Calculated properties

We ran LDA on the (0 1 0) SnGe3Se2Te2 surface in Cm, No. 8 (8.2 Å thick layer) and found that its ionization potential is 4.84 eV. When the (1 1 0) zincblende SiGe surface (hydrogen-terminated film, 3.9 Å thick) is calculated with optB88-vdW, the calculated smallest direct gap is 2.391 eV. We ran LAK on the (10-11) R8 silicon surface in R-3, No. 148 (hydrogen-terminated film, 5.8 Å thick) and found that its electron affinity is 3.24 eV. We ran LDA on ScGaAlInO6 in R3 and found that its density is 5.702 g/cm³, its mean distance to the nearest neighbour is 1.945 Å, its lattice constant a is 5.114 Å, its lattice constant c is 13.60 Å, its mean distance from Al to its 6 nearest neighbours is 1.924 Å and its mean distance from In to its 6 nearest neighbours is 2.164 Å.